We ran DFT (r2SCAN) on an O atom (bonded to 3 In and 1 Zn; to 3 In without the defect; 3.46 Å from the defect) at an O vacancy (charge 0; the missing O was bonded to 2 In and 1 Ga; nearest metals Ga at 1.8 Å, In at 1.8 Å, In at 2.7 Å, Ga at 2.9 Å and Zn at 3.3 Å) in amorphous InGaZnO4 of low density (5.53 g/cm³) (remark: such values missed their lab check; a learned potential made the glass) and found that its electric quadrupole coupling constant C_Q of the O-17 nucleus is 1.91 MHz and its EFG asymmetry parameter η is 0.06.